Computed values

HSE06-D3//r²SCAN+rVV10 run on adsorption system of MoCl5 on hydroxylated Al2O3(0001) (α phase), 15.3 bridging OH nm^-2, coverage 0.73 per nm², reacted: MoOHCl5 (with OH from the surface, unbound) (remark: not checked against measurements; other products may be lower) finished: energy of reactive adsorption from the gas phase, negative for exothermic adsorption = -1.51 eV
rev-vdW-DF2 run on adsorbed HCl on bare Ni(111), coverage 1.20 per nm², reacted: split into Cl (on Ni) and H (on Ni), 1 Cl-H bond opened (remark: the same calculation in r2SCAN+rVV10 missed its lab check; other products may be lower) finished: energy of reactive adsorption from the gas phase, negative for exothermic adsorption = -1.89 eV
r²SCAN+rVV10 run on AsH3 on the rutile SnO2(110) facet, hydroxylated with 4.7 terminal and 4.7 bridging OH per nm², coverage 0.78 per nm², reacted: split into AsH2 (on O) and H (on O), 1 As-H bond opened (remark: not checked against measurements; electrons probably enter the slab's conduction band, so it's sensitive to the cell and method; depends on the slab's thickness; other products may be lower) finished: energy of reactive adsorption from the gas phase, negative for exothermic adsorption = 0.68 eV
HSE06-D3//r²SCAN+rVV10 run on MoO2Cl2/a-InGaZnO4 with 6.9 surface OH groups per nm², coverage 0.86 per nm², reacted: split into MoO2Cl (on O) and Cl (on Ga), 1 Mo-Cl bond opened (remark: not checked against measurements; one small patch, and a learned potential made the glass; the surface is metastable, as it has a lower form; other products may be lower) finished: energy of reactive adsorption from the gas phase, negative for exothermic adsorption = -2.28 eV
rev-vdW-DF2//r²SCAN+rVV10 run on acetic acid adsorbed on hydroxylated monoclinic HfO2(001), with 7.6 bridging OH per nm², coverage 0.95 per nm², reacted: split into C2H3O2 (on Hf) and H (on O), 1 O-H bond opened (remark: not checked against measurements; other products may be lower) finished: energy of reactive adsorption from the gas phase, negative for exothermic adsorption = -1.47 eV
rev-vdW-DF2//r²SCAN+rVV10 run on H2S on hydroxyl-covered wurtzite ZnO(0001), bridging OH density 5.6 nm⁻², coverage 0.92 per nm², reacted: split into SH (on Zn) and H (on O), 1 S-H bond opened (remark: not checked against measurements; the slab has an unscreened polarization field; other products may be lower) finished: energy of reactive adsorption from the gas phase, negative for exothermic adsorption = -1.79 eV
vdW-DF2 run on ZnMe2 adsorbed on bare NiAl(110), coverage 1.08 per nm², reacted: split into ZnCH3 (on Al and Ni) and CH3 (on Al and Ni), 1 Zn-C bond opened (remark: the same calculation in r2SCAN+rVV10 missed its lab check; other products may be lower) finished: energy of reactive adsorption from the gas phase, negative for exothermic adsorption = -0.58 eV
vdW-DF2 run on Mo(C6H6)2 adsorbed on bare Ru(0001), coverage 0.99 per nm², reacted: split into MoC12H10 (on Ru) and 2 × H (on Ru), 2 Mo-C and 2 C-H bonds opened (remark: the same calculation in r2SCAN+rVV10 missed its lab check; other products may be lower) finished: energy of reactive adsorption from the gas phase, negative for exothermic adsorption = -0.97 eV
RPBE-D3//r²SCAN+rVV10 run on F2 on Si(100)-(2×1) with each dimer atom capped by a single F, coverage 0.85 per nm², reacted: split into 2 × F (on Si), 1 F-F bond opened (remark: not checked against measurements; other products may be lower) finished: energy of reactive adsorption from the gas phase, negative for exothermic adsorption = -7.62 eV
r²SCAN+rVV10 run on BCl3 adsorbate on a clean bixbyite In2O3(111) slab, coverage 0.56 per nm², reacted: split into BCl2 (on O) and Cl (on In), 1 B-Cl bond opened (remark: not checked against measurements; other products may be lower) finished: energy of reactive adsorption from the gas phase, negative for exothermic adsorption = -3.38 eV
vdW-DF2 run on MeSO3H adsorbed on bare TiN(100), coverage 0.86 per nm², reacted: split into CH3SO2 (on Ti) and OH (on Ti), 1 S-O bond opened (remark: the same calculation in r2SCAN+rVV10 missed its lab check; other products may be lower) finished: energy of reactive adsorption from the gas phase, negative for exothermic adsorption = -4.44 eV
RPBE-D3//r²SCAN+rVV10 run on Hf(OiPr)4 adsorbed on amorphous SiO2 with 2.1 OSiMe3 and 2.1 OH per nm², coverage 0.69 per nm², reacted: split into HfSiC12H30O4 (with C3H9OSi from the surface, on O) and C3H7O (on Si), 1 Hf-O bond opened (remark: not checked against measurements; one small patch, and a learned potential made the glass; counts from the monomer, though the vapour can be largely dimers; the surface is metastable, as it has a lower form; other products may be lower) finished: energy of reactive adsorption from the gas phase, negative for exothermic adsorption = -0.67 eV
vdW-DF2 run on adsorbed HfCl4 on clean RuAl(110), coverage 1.00 per nm², reacted: split into HfCl3 (on Al and Ru) and Cl (on Al and Ru), 1 Hf-Cl bond opened (remark: the same calculation in r2SCAN+rVV10 missed its lab check; other products may be lower) finished: energy of reactive adsorption from the gas phase, negative for exothermic adsorption = -1.27 eV
ωB97M-V//r²SCAN+rVV10 run on SiH3 on H-terminated Si0.5Ge0.5(100)-(2×1), with one H per dimer atom, coverage 0.82 per nm², reacted: SiH4 (with H from the surface, unbound) (remark: not checked against measurements; one random arrangement of the alloy; other products may be lower) finished: energy of reactive adsorption from the gas phase, negative for exothermic adsorption = -1.15 eV
r²SCAN+rVV10 run on TiCl4 on pristine WC(0001) with an outermost W layer, coverage 1.14 per nm², reacted: split into TiCl2 (on W) and 2 × Cl (on W), 2 Ti-Cl bonds opened (remark: this method missed its lab check; other products may be lower) finished: energy of reactive adsorption from the gas phase, negative for exothermic adsorption = -4.06 eV
r²SCAN+rVV10 run on CF2 adsorbed at the hydroxylated (111) facet of bixbyite-structured Y2O3 bearing 3.1 bridging OH groups per nm², coverage 0.52 per nm², reacted: split into CO (with O from the surface, on Y) and 2 × F (on Y), 2 C-F bonds opened (remark: not checked against measurements; other products may be lower) finished: energy of reactive adsorption from the gas phase, negative for exothermic adsorption = -5.27 eV
r²SCAN+rVV10 run on trisilylamine adsorbed on bare Ge(100), with buckled dimers (p(2×2)), coverage 0.78 per nm², reacted: split into Si3NH8 (on Ge) and H (on Ge), 1 Si-H bond opened (remark: this method missed its lab check; other products may be lower) finished: energy of reactive adsorption from the gas phase, negative for exothermic adsorption = -2.01 eV
rev-vdW-DF2 run on adsorbed H2O2 on bare Co(0001), coverage 1.19 per nm², reacted: split into 2 × OH (on Co), 1 O-O bond opened (remark: the same calculation in r2SCAN+rVV10 missed its lab check; other products may be lower) finished: energy of reactive adsorption from the gas phase, negative for exothermic adsorption = -4.42 eV
rev-vdW-DF2 run on EtCOOH adsorbed on bare CoSi2(111), ending in a Si-Co-Si trilayer, coverage 0.91 per nm², reacted: split into C3H5O (on Co and Si) and OH (on Si), 1 C-O bond opened (remark: not checked against measurements; other products may be lower) finished: energy of reactive adsorption from the gas phase, negative for exothermic adsorption = -1.59 eV
rev-vdW-DF2//r²SCAN+rVV10 run on AlMe3 adsorbed on GaAs(110), with one OH on each top Ga and one H on each top As, coverage 0.74 per nm², reacted: split into AlC2H7O (with OH from the surface, unbound) and CH3 (on Ga), 1 Al-C bond opened (remark: not checked against measurements; counts from the monomer, though the vapour can be largely dimers; the surface is metastable, as it has a lower form; other products may be lower) finished: energy of reactive adsorption from the gas phase, negative for exothermic adsorption = -2.03 eV
rev-vdW-DF2//r²SCAN+rVV10 run on WF6 precursor or reactant on an unpassivated β-Ga2O3(010) surface, coverage 0.73 per nm², reacted: split into WF5 (on Ga and O) and F (on Ga), 1 W-F bond opened (remark: not checked against measurements; the surface is metastable, as it has a lower form; other products may be lower) finished: energy of reactive adsorption from the gas phase, negative for exothermic adsorption = -2.81 eV
HSE06-D3//r²SCAN+rVV10 run on adsorbed CF2 on clean MgO(100), coverage 0.71 per nm², reacted: split into CO (with O from the surface, on Mg) and 2 × F (on Mg), 2 C-F bonds opened (remark: not checked against measurements; other products may be lower) finished: energy of reactive adsorption from the gas phase, negative for exothermic adsorption = -3.71 eV
rev-vdW-DF2 run on HBr adsorbed on Ir(111), with a quarter layer of O in fcc hollows (2×2), coverage 0.98 per nm², reacted: split into Br (on Ir) and H (on O), 1 Br-H bond opened (remark: not checked against measurements; other products may be lower) finished: energy of reactive adsorption from the gas phase, negative for exothermic adsorption = -1.28 eV
vdW-DF2 run on adsorbed H2O2 on bare Cu(111), coverage 1.14 per nm², reacted: split into 2 × OH (on Cu), 1 O-O bond opened (remark: the same calculation in r2SCAN+rVV10 missed its lab check; other products may be lower) finished: energy of reactive adsorption from the gas phase, negative for exothermic adsorption = -3.49 eV